DFT results

| formula | space group | theory | result |
|---|---|---|---|
| RbTlSnSe3 | C2/m | r2SCAN+rVV10 | occupied Sn 5s band center relative to the valence band maximum -7.87 eV; electron occupation of the 5p subshell per tin atom 2.1; electron occupation of the 4p subshell per selenium atom 4.7; occupied Se 4p band center relative to the valence band maximum -1.62 eV |
| TiGaCs2I6 | #71 | r2SCAN+U+rVV10 | occupied Ti 3d band center relative to the valence band maximum -1.70 eV; electron occupation of the 5p subshell per iodine atom 5.4; occupied I 5p band center relative to the valence band maximum -1.88 eV |